Computed values

Task: estimate the DFT (r2SCAN) result for Ca_i diffusion in Ta5N6 (tantalum nitride) (P6_3/mcm, no. 193).
Answer: q_Bader(Ca) at the transition state 1.23 e, μ(Ca) at the transition state 0 μ_B, V_rel (saddle point) 22.3 Å3, d_min(Ca-N) at the TS 2.27 Å and d_min(Ca-Ta) at the TS 2.94 Å

Q: What does DFT (r2SCAN) give for a single interstitial Ca atom in a-TiO2 (charge +2, mean over cells' lowest sites) (remark: a learned potential made the glass)?
A: The electrons lost by Ca according to Bader charge analysis is 1.63 e and the total spin moment of the cell is 0.0 μ_B.

Task: estimate the DFT (r2SCAN) result for a calcium dopant on a gallium site paired with a native gallium interstitial (Ca_Ga–Ga_i) in GaN (gallium nitride) (charge 0, atom: Ca with 4 N at 2.21 to 2.26 Å, part of the defect).
Answer: ground-state partial charge on calcium from Bader analysis 1.44 e